DFT results

Zn3AuZr2 (R-3m, no. 166)
functional: SOGGA11
near-Fermi-level density of states (DOS, window half-width ≈ 0.2 eV): 1.323 states/eV per atom

AlIn3P2Sb2 (Cm, no. 8)
functional: PBEsol
energy relative to the Fmm2 ordering: -23.00 meV/atom

VHf2S4Te2 (Cm, no. 8)
functional: HSE03
magnetic moment: 0.19 μB/atom

cubic perovskite barium metasilicate (Pm-3m, no. 221)
functional: HSE06
atomic volume: 10.8 Å³ per atom